Within DFT (r2SCAN), Ba2Sc5Pt4Sb5S2 (I-4m2) is found to have a formation energy from the elements of -1.48 eV per atom.
Within r²SCAN+rVV10, Tb2Br3 (No. 12) is found to have a formation energy from the elements of -1.77 eV per atom.
Within r²SCANh, Sr23CuW7ReO48 (P1) is found to have a D_calc of 6.12 g/cm3 and a signed distance to the hull of all other phases (positive above) of 16 meV atom⁻¹.
Ag2S(100) surface (No. 19) was studied in DFT (r2SCAN), where its ionization energy equals 5.62 eV.
Sr2Mg2CuAs3(10-12) surface (No. 194) was studied in r²SCAN+rVV10, where its surface energy σ equals 0.98 J/m².
Within r²SCAN+rVV10, As4S6(551) surface (No. 227) is found to have a surface energy σ of 0.07 J/m².
Ba2HfO4 (No. 139) was studied in G0W0@r²SCAN, where its calculated QP gap at the G0W0 level equals 5.33 eV.
Within DFT (r2SCAN), LiSr4SiS4 (No. 50) is found to have a mean atomic volume of 26.5 A^3/atom.